BF3/hydroxylated wz-ZnO(0001) with a bridging OH coverage of 5.6 nm⁻², molecular adsorption, coverage 0.92 nm⁻² by HSE06-D3//r2SCAN+rVV10 (remark: not checked against measurements; the slab has an unscreened polarization field; a bond of the surface opens) -> E_ads (negative for stable adsorption) -2.45 eV
PtCl2(CO)2 adsorbed on Si-terminated PtSi(011) (axes b < a < c) precovered with 3.8 CH3 per nm², 1.58 nm² cell by r2SCAN+rVV10//rev-vdW-DF2 (remark: the same calculation in rev-vdW-DF2 missed its lab check on clean surfaces; the layer rearranges into a higher form than its reference, and a lower one may exist; an adsorbed state may be short-lived; it may split as it lands) -> adsorption energy (negative values indicate binding) -0.80 eV
CH3CH2I adsorbed on Mo(110) with an F precoverage of 10.7 nm⁻², lateral cell area: 1.12 nm² by optB88-vdW//rev-vdW-DF2 (remark: the same calculation in rev-vdW-DF2 missed its lab check on clean surfaces; the layer has a lower arrangement that the search missed) -> adsorption energy (negative values indicate binding) -1.07 eV, change in adsorption energy relative to the clean surface (positive = weaker binding) 0.34 eV
WO2Cl2 adsorbed on Si-terminated tetragonal WSi2(112) precovered with 18.5 W per nm², 1.24 nm² cell by optB88-vdW//rev-vdW-DF2 (remark: the same calculation in rev-vdW-DF2 missed its lab check on clean surfaces; the surface itself rearranges; an adsorbed state may be short-lived; it may split as it lands; the layer is metastable) -> adsorption energy (negative values indicate binding) -7.83 eV
BCl3 adsorbate on the clean (10-10) surface of ruthenium, molecular adsorption, coverage 1.09 nm⁻² by r2SCAN+rVV10 (remark: this method missed its lab check; at best metastable, as a reacted form is lower in r2SCAN+rVV10) -> E_ads (negative for stable adsorption) -2.60 eV
O2 adsorbate on the clean (111) surface of gold, molecular adsorption, coverage 0.86 nm⁻² by r2SCAN+rVV10 (remark: this method missed its lab check; the real surface's reconstruction is left out) -> E_ads (negative for stable adsorption) -0.16 eV
H2 on the Si-terminated (111) surface of CoSi2 precovered with 10.8 H/nm², lateral cell area: 1.12 nm² by RPBE//rev-vdW-DF2 (remark: the same calculation in rev-vdW-DF2 missed its lab check on clean surfaces) -> adsorption energy (negative values indicate binding) 0.02 eV, change in adsorption energy relative to the clean surface (positive = weaker binding) 0.00 eV
SiH3CH3 adsorbed on Si-terminated C54-TiSi2(111) precovered with 3.7 N(CH3)2 per nm², 1.36 nm² cell by rev-vdW-DF2 (remark: this method missed its lab check on clean surfaces) -> adsorption energy (negative values indicate binding) -0.30 eV
Hacac adsorbed on Ni/Si-terminated NiSi(010) (axes b < a < c), Hacac: acetylacetone (enol) by RPBE//rev-vdW-DF2 (remark: the same calculation in rev-vdW-DF2 missed its lab check) -> adsorption energy (negative values indicate binding) -0.52 eV, ΔE_form with CH4, H2O and H2 gases as the energy reference 5.60 eV
MeOH adsorbed on bare amorphous Al2O3, molecular adsorption, coverage 0.90 nm⁻² by ωB97M-V//r2SCAN+rVV10 (remark: not checked against measurements; one small patch, and a learned potential made the glass; at best metastable, as a reacted form is lower in r2SCAN+rVV10) -> E_ads (negative for stable adsorption) -1.50 eV
TaBr5 on the Al-terminated (110) surface of Al3Ta precovered with 17.9 Ta/nm², lateral cell area: 1.4 nm² by rev-vdW-DF2 (remark: this method missed its lab check on clean surfaces; an adsorbed state may be short-lived; it may split as it lands) -> adsorption energy (negative values indicate binding) -7.13 eV, change in adsorption energy relative to the clean surface (positive = weaker binding) -4.78 eV
SiH3N(CH3)2 adsorbed on the Si-terminated (110) face of Mo3Si after preadsorption of 3.7 N(CH3)2 species per nm², lateral cell area: 1.35 nm² by rev-vdW-DF2 (remark: this method missed its lab check on clean surfaces; the layer rearranges into a higher form than its reference, and a lower one may exist; the search may have missed a lower arrangement of the layer) -> adsorption energy (negative values indicate binding) -1.30 eV, change in adsorption energy relative to the clean surface (positive = weaker binding) 0.97 eV
CH3CH2OH adsorbate on Pt(111) by rev-vdW-DF2 (remark: this method missed its lab check) -> adsorption energy (negative values indicate binding) -0.68 eV, ΔE_form with CH4, H2O and H2 gases as the energy reference 0.99 eV
CH3CH2CHCH2 adsorbate on Rh(100) by optB88-vdW//rev-vdW-DF2 (remark: the same calculation in rev-vdW-DF2 missed its lab check) -> adsorption energy (negative values indicate binding) -1.52 eV, E_form using CH4 gas and H2 gas as references 1.92 eV
CuCl/θ-CuAl2(001) (Al termination, C2H5 precoverage 6.2 nm⁻²), lateral cell area: 1.46 nm² by r2SCAN+rVV10//rev-vdW-DF2 (remark: the same calculation in rev-vdW-DF2 missed its lab check on clean surfaces; the surface itself rearranges; the layer has a lower arrangement that the search missed) -> adsorption energy (negative values indicate binding) -3.01 eV
SiH2Cl2 adsorbed on Ru/Si-terminated CsCl-type RuSi(110) precovered with 6.2 CO per nm², 0.97 nm² cell by optB88-vdW//rev-vdW-DF2 (remark: the same calculation in rev-vdW-DF2 missed its lab check on clean surfaces) -> adsorption energy (negative values indicate binding) -0.99 eV